## [Pb(C6H4O7)(H2O)]2- in aqueous media, distorted seesaw, singlet, ligand bound by 1 alcohol O and 2 carboxyl O; ligand, in any protonation state: citrate
ωB97M-V/SMD//B3LYP-D4 with no outer waters results
IAO partial charge of Pb: 1.22 e
IAO charge on the citrate ligand: -3.23 e
q_IAO(H2O ligand): 0.01 e
max q_IAO(H): 0.407 e